Relaxed structures from a DFT study of SiH2CH3 adsorbed on Ni/Si-terminated NiSi(111) precovered with 1.9 (Cp) per nm²

They can include metastable forms and reference structures, such as a clean host or a free molecule. Learned potentials proposed many of the starting structures, and made any amorphous part.

A slab (C16H20Ni56Si65), relaxed in rev-vdW-DF2 with the first 68 atoms held:
157
Lattice="12.7812 0 0 -2.3901 12.0786 0 0 0 25" pbc="T T F"
Si 12.391 1.375 6
Si 5.402 4.395 6
Si 11.195 7.415 6
Si 4.207 10.434 6
Ni 7.761 0.351 6.214
Ni 0.773 3.371 6.214
Ni 6.566 6.391 6.214
Ni -0.422 9.41 6.214
Si 2.795 2.331 6.349
Si 8.588 5.351 6.349
Si 1.6 8.37 6.349
Si 7.393 11.39 6.349
Si 8.068 2.721 6.425
Si 1.08 5.741 6.425
Si 6.873 8.76 6.425
Si -0.115 11.78 6.425
Ni 10.09 1.681 6.56
Ni 3.102 4.701 6.56
Ni 8.895 7.721 6.56
Ni 1.907 10.74 6.56
Si 5.46 0.657 6.774
Si 11.253 3.677 6.774
Si 4.265 6.697 6.774
Si 10.058 9.716 6.774
Ni 4.741 2.824 7.511
Ni 10.534 5.844 7.511
Ni 3.546 8.863 7.511
Ni 9.339 11.883 7.511
Ni 1.213 1.257 7.78
Ni 7.007 4.277 7.78
Ni 0.018 7.296 7.78
Ni 5.811 10.316 7.78
Si 7.483 0.404 8.517
Si 0.494 3.424 8.517
Si 6.288 6.443 8.517
Si -0.701 9.463 8.517
Ni 8.646 2.4 8.731
Ni 1.658 5.42 8.731
Ni 7.451 8.439 8.731
Ni 0.463 11.459 8.731
Si 10.668 1.36 8.866
Si 3.16 1.75 8.942
Si 3.68 4.379 8.866
Si 8.953 4.77 8.942
Si 9.473 7.399 8.866
Si 1.965 7.789 8.942
Si 2.485 10.419 8.866
Si 7.758 10.809 8.942
Ni 5.182 0.71 9.077
Ni 10.975 3.73 9.077
Ni 3.987 6.749 9.077
Ni 9.78 9.769 9.077
Si 6.345 2.706 9.291
Si -0.643 5.725 9.291
Si 5.15 8.745 9.291
Si -1.838 11.765 9.291
Ni -0.167 1.853 10.028
Ni 5.627 4.873 10.028
Ni -1.362 7.892 10.028
Ni 4.432 10.912 10.028
Ni 9.087 0.286 10.296
Ni 2.099 3.305 10.296
Ni 7.892 6.325 10.296
Ni 0.903 9.345 10.296
Si 8.368 2.453 11.033
Si 1.38 5.472 11.033
Si 7.173 8.492 11.033
Si 0.185 11.512 11.033
Ni 3.743 1.456 11.265
Ni 9.524 4.468 11.254
Ni 2.53 7.481 11.251
Ni 8.348 10.511 11.259
Si 5.744 0.372 11.411
Si 11.027 0.797 11.437
Si 11.53 3.399 11.414
Si 4.053 3.791 11.431
Si 4.543 6.422 11.386
Si 10.387 9.449 11.39
Si 2.86 9.825 11.447
Si 9.853 6.808 11.454
Ni 6.079 2.723 11.57
Ni -0.906 5.748 11.581
Ni 4.891 8.762 11.569
Ni -2.119 11.795 11.578
Si 6.066 10.774 11.727
Si 1.471 1.703 11.767
Si 7.256 4.744 11.817
Si 0.239 7.788 11.842
Ni 7.637 0.89 12.601
Ni 0.66 3.885 12.601
Ni 6.45 6.926 12.612
Ni -0.467 9.957 12.607
Ni 9.92 2.349 12.821
Ni 2.921 5.32 12.797
Ni 8.756 8.408 12.776
Ni 1.783 11.404 12.807
Ni 11.476 0.4 13.642
Ni 4.583 3.39 13.631
Si 9.236 4.435 13.642
Si 2.239 7.406 13.615
Si 7.961 10.434 13.643
Si 3.41 1.358 13.669
Ni 10.421 6.477 13.676
Ni 3.466 9.404 13.658
Ni 1.074 1.557 13.928
Si 4.816 5.74 13.934
Si 10.664 8.878 13.93
Ni 5.677 10.727 13.876
Si 6.766 2.528 13.991
Si 11.844 2.684 14.005
Ni 6.898 4.756 14.037
Si -0.175 5.565 13.997
Si -1.746 11.398 13.971
Ni -0.089 7.819 14.115
Si 5.608 8.524 14.071
Si 3.656 11.729 14.052
Si 9.272 0.659 14.246
Si 2.337 3.606 14.224
Si 8.193 6.746 14.191
Si 1.282 9.758 14.239
C 7.076 1.69 15.726
C 0.143 4.68 15.709
C 6.155 0.444 15.837
C 11.973 3.456 15.795
C 5.035 6.369 15.753
C 5.976 7.608 15.767
H -0.252 7.703 15.782
C 1.567 4.084 15.946
C 7.423 7.04 15.926
C 8.514 1.133 15.975
H 5.152 0.675 16.229
H 10.981 3.702 16.206
C 5.906 5.217 16.177
C 7.223 5.587 16.274
H 4.104 6.49 16.326
Si 0.488 9.041 16.274
H 9.169 1.858 16.487
H 6.832 2.416 16.524
H 5.501 4.245 16.46
H 2.232 4.775 16.49
H -0.088 5.406 16.512
C -0.017 2.442 16.569
H 8.027 4.947 16.644
H 8.053 7.606 16.627
H 5.737 8.287 16.605
C 1.284 2.79 16.658
C 4.576 11.564 16.66
C 5.867 11.945 16.742
H 12.339 1.505 16.933
H -0.629 9.787 16.934
H 2.553 7.877 17.013
H 2.066 2.181 17.117
H 4.169 10.631 17.057
H 6.662 11.375 17.228
C 1.738 8.404 17.531
H 2.177 9.245 18.089
H 1.272 7.717 18.252

A slab (C16H20Ni56Si65), relaxed in rev-vdW-DF2 with the first 68 atoms held:
157
Lattice="12.7812 0 0 -2.3901 12.0786 0 0 0 25" pbc="T T F"
Si 12.391 1.375 6
Si 5.402 4.395 6
Si 11.195 7.415 6
Si 4.207 10.434 6
Ni 7.761 0.351 6.214
Ni 0.773 3.371 6.214
Ni 6.566 6.391 6.214
Ni -0.422 9.41 6.214
Si 2.795 2.331 6.349
Si 8.588 5.351 6.349
Si 1.6 8.37 6.349
Si 7.393 11.39 6.349
Si 8.068 2.721 6.425
Si 1.08 5.741 6.425
Si 6.873 8.76 6.425
Si -0.115 11.78 6.425
Ni 10.09 1.681 6.56
Ni 3.102 4.701 6.56
Ni 8.895 7.721 6.56
Ni 1.907 10.74 6.56
Si 5.46 0.657 6.774
Si 11.253 3.677 6.774
Si 4.265 6.697 6.774
Si 10.058 9.716 6.774
Ni 4.741 2.824 7.511
Ni 10.534 5.844 7.511
Ni 3.546 8.863 7.511
Ni 9.339 11.883 7.511
Ni 1.213 1.257 7.78
Ni 7.007 4.277 7.78
Ni 0.018 7.296 7.78
Ni 5.811 10.316 7.78
Si 7.483 0.404 8.517
Si 0.494 3.424 8.517
Si 6.288 6.443 8.517
Si -0.701 9.463 8.517
Ni 8.646 2.4 8.731
Ni 1.658 5.42 8.731
Ni 7.451 8.439 8.731
Ni 0.463 11.459 8.731
Si 10.668 1.36 8.866
Si 3.16 1.75 8.942
Si 3.68 4.379 8.866
Si 8.953 4.77 8.942
Si 9.473 7.399 8.866
Si 1.965 7.789 8.942
Si 2.485 10.419 8.866
Si 7.758 10.809 8.942
Ni 5.182 0.71 9.077
Ni 10.975 3.73 9.077
Ni 3.987 6.749 9.077
Ni 9.78 9.769 9.077
Si 6.345 2.706 9.291
Si -0.643 5.725 9.291
Si 5.15 8.745 9.291
Si -1.838 11.765 9.291
Ni -0.167 1.853 10.028
Ni 5.627 4.873 10.028
Ni -1.362 7.892 10.028
Ni 4.432 10.912 10.028
Ni 9.087 0.286 10.296
Ni 2.099 3.305 10.296
Ni 7.892 6.325 10.296
Ni 0.903 9.345 10.296
Si 8.368 2.453 11.033
Si 1.38 5.472 11.033
Si 7.173 8.492 11.033
Si 0.185 11.512 11.033
Ni 3.734 1.454 11.249
Ni 9.534 4.47 11.265
Ni 2.538 7.493 11.274
Ni 8.333 10.513 11.265
Si 5.763 0.414 11.376
Si 11.046 0.766 11.428
Si 11.539 3.4 11.387
Si 4.575 6.414 11.406
Si 9.851 6.799 11.433
Si 10.332 9.434 11.393
Si 2.852 9.859 11.397
Si 4.064 3.79 11.491
Ni 6.094 2.75 11.605
Ni -0.903 5.736 11.563
Ni 4.867 8.766 11.556
Ni -2.099 11.78 11.566
Si 1.464 1.722 11.814
Si 7.249 4.754 11.754
Si 0.247 7.761 11.818
Si 6.06 10.759 11.847
Ni 7.665 0.871 12.614
Ni 0.663 3.908 12.612
Ni 6.508 6.927 12.57
Ni -0.545 9.947 12.611
Ni 9.927 2.322 12.779
Ni 2.968 5.398 12.793
Ni 8.743 8.321 12.796
Ni 1.752 11.432 12.761
Ni 11.611 0.348 13.631
Si 3.448 1.417 13.643
Ni 10.416 6.385 13.631
Si 2.196 7.429 13.646
Ni 3.326 9.466 13.584
Ni 4.64 3.446 13.731
Si 9.185 4.371 13.664
Si 8.025 10.394 13.659
Si 11.819 2.706 13.937
Ni 6.866 4.725 13.917
Si 5.296 8.39 13.921
Si 10.613 8.746 13.939
Si 3.66 11.781 13.92
Ni 1.116 1.718 14.034
Si -0.206 5.518 14.046
Si 4.902 5.843 14
Si -1.388 11.565 14.047
Si 6.848 2.514 14.091
Ni -0.093 7.755 14.062
Ni 5.693 10.654 14.091
Si 9.395 0.63 14.19
Si 2.401 3.729 14.197
Si 1.163 9.793 14.189
Si 8.164 6.629 14.276
C 6.229 0.318 15.741
C 7.192 1.54 15.765
C 12.013 3.355 15.75
C 0.165 4.602 15.75
C 10.818 9.392 15.751
C -1.04 10.643 15.756
C 8.626 0.934 15.921
C 1.615 4.043 15.923
C 0.414 10.092 15.925
C 0.108 2.22 16.211
C -1.082 8.255 16.2
C 4.678 11.23 16.198
H 5.284 0.471 16.281
C 1.42 2.6 16.306
H 11.072 3.487 16.306
C 0.229 8.641 16.295
H 9.88 9.512 16.309
C 6.002 11.568 16.292
H 12.493 1.243 16.493
H 11.302 7.284 16.498
H 4.255 10.267 16.487
H 9.266 1.492 16.621
H 6.97 2.208 16.616
H 2.244 4.626 16.612
H -0.077 5.277 16.59
Si 7.845 7.047 16.586
H 1.035 10.673 16.622
H -1.287 11.316 16.596
H 2.231 1.969 16.675
H 1.041 8.015 16.67
H 6.787 10.913 16.675
H 7.784 8.531 16.839
H 5.415 6.616 16.981
H 6.371 5.147 17.266
H 9.085 6.562 17.287
C 6.354 6.237 17.412
H 6.36 6.451 18.492

A slab (C16H20Ni56Si65), relaxed in rev-vdW-DF2 with the first 68 atoms held:
157
Lattice="12.7812 0 0 -2.3901 12.0786 0 0 0 25" pbc="T T F"
Si 12.391 1.375 6
Si 5.402 4.395 6
Si 11.195 7.415 6
Si 4.207 10.434 6
Ni 7.761 0.351 6.214
Ni 0.773 3.371 6.214
Ni 6.566 6.391 6.214
Ni -0.422 9.41 6.214
Si 2.795 2.331 6.349
Si 8.588 5.351 6.349
Si 1.6 8.37 6.349
Si 7.393 11.39 6.349
Si 8.068 2.721 6.425
Si 1.08 5.741 6.425
Si 6.873 8.76 6.425
Si -0.115 11.78 6.425
Ni 10.09 1.681 6.56
Ni 3.102 4.701 6.56
Ni 8.895 7.721 6.56
Ni 1.907 10.74 6.56
Si 5.46 0.657 6.774
Si 11.253 3.677 6.774
Si 4.265 6.697 6.774
Si 10.058 9.716 6.774
Ni 4.741 2.824 7.511
Ni 10.534 5.844 7.511
Ni 3.546 8.863 7.511
Ni 9.339 11.883 7.511
Ni 1.213 1.257 7.78
Ni 7.007 4.277 7.78
Ni 0.018 7.296 7.78
Ni 5.811 10.316 7.78
Si 7.483 0.404 8.517
Si 0.494 3.424 8.517
Si 6.288 6.443 8.517
Si -0.701 9.463 8.517
Ni 8.646 2.4 8.731
Ni 1.658 5.42 8.731
Ni 7.451 8.439 8.731
Ni 0.463 11.459 8.731
Si 10.668 1.36 8.866
Si 3.16 1.75 8.942
Si 3.68 4.379 8.866
Si 8.953 4.77 8.942
Si 9.473 7.399 8.866
Si 1.965 7.789 8.942
Si 2.485 10.419 8.866
Si 7.758 10.809 8.942
Ni 5.182 0.71 9.077
Ni 10.975 3.73 9.077
Ni 3.987 6.749 9.077
Ni 9.78 9.769 9.077
Si 6.345 2.706 9.291
Si -0.643 5.725 9.291
Si 5.15 8.745 9.291
Si -1.838 11.765 9.291
Ni -0.167 1.853 10.028
Ni 5.627 4.873 10.028
Ni -1.362 7.892 10.028
Ni 4.432 10.912 10.028
Ni 9.087 0.286 10.296
Ni 2.099 3.305 10.296
Ni 7.892 6.325 10.296
Ni 0.903 9.345 10.296
Si 8.368 2.453 11.033
Si 1.38 5.472 11.033
Si 7.173 8.492 11.033
Si 0.185 11.512 11.033
Ni 3.729 1.449 11.252
Ni 9.53 4.469 11.262
Ni 2.557 7.493 11.271
Ni 8.33 10.51 11.268
Si 5.744 0.399 11.392
Si 11.044 0.768 11.417
Si 11.539 3.405 11.382
Si 4.581 6.409 11.412
Si 10.323 9.419 11.423
Si 2.848 9.857 11.413
Si 4.063 3.785 11.493
Si 9.846 6.803 11.458
Ni 6.092 2.745 11.605
Ni -0.902 5.745 11.571
Ni 4.864 8.765 11.558
Ni -2.104 11.773 11.565
Si 0.272 7.75 11.728
Si 1.458 1.725 11.815
Si 7.242 4.755 11.751
Si 6.06 10.757 11.851
Ni 7.655 0.863 12.611
Ni 0.655 3.909 12.615
Ni 6.51 6.928 12.571
Ni -0.552 9.937 12.59
Ni 9.921 2.321 12.772
Ni 2.973 5.394 12.794
Ni 8.756 8.339 12.826
Ni 1.723 11.393 12.798
Ni 11.594 0.362 13.611
Si 3.436 1.41 13.64
Ni 3.293 9.445 13.6
Ni 4.635 3.44 13.732
Si 9.179 4.367 13.655
Ni 10.41 6.375 13.665
Si 2.159 7.404 13.653
Si 8.022 10.4 13.665
Si 11.803 2.717 13.937
Ni 6.861 4.719 13.912
Ni -0.132 7.698 13.873
Si 5.272 8.379 13.92
Si 3.644 11.763 13.922
Ni 1.103 1.737 14.034
Si 4.902 5.843 14.016
Si -1.389 11.587 13.978
Si 6.843 2.508 14.089
Si -0.23 5.495 14.078
Si 10.624 8.697 14.06
Ni 5.681 10.644 14.096
Si 9.385 0.627 14.184
Si 2.398 3.735 14.199
Si 1.092 9.698 14.227
Si 8.164 6.63 14.273
C 6.223 0.311 15.738
C -1.081 10.752 15.711
C 7.186 1.532 15.761
C 12.009 3.339 15.758
C 0.164 4.582 15.771
C 10.769 9.517 15.836
C 8.62 0.925 15.917
C 1.614 4.019 15.929
C 0.353 10.187 15.957
C 0.105 2.188 16.176
H 9.774 9.76 16.236
C 4.67 11.221 16.192
H 5.28 0.464 16.284
C 1.421 2.563 16.27
H 11.075 3.457 16.327
C 5.996 11.557 16.283
H 12.487 1.213 16.456
H 4.246 10.261 16.489
H 1.014 10.91 16.462
H -1.317 11.485 16.505
H 9.259 1.481 16.62
H 2.229 1.927 16.637
H 6.962 2.198 16.613
H 2.241 4.583 16.634
H -0.074 5.26 16.609
Si 7.781 6.844 16.589
C -1.206 8.558 16.663
C 0.088 8.928 16.735
H 6.78 10.905 16.674
H 6.316 6.835 16.913
H 11.159 7.639 17.079
H 8.326 8.147 17.11
H 8.212 4.46 17.171
H 0.88 8.355 17.224
H 9.713 5.41 17.256
C 8.638 5.422 17.493
H 8.521 5.512 18.583
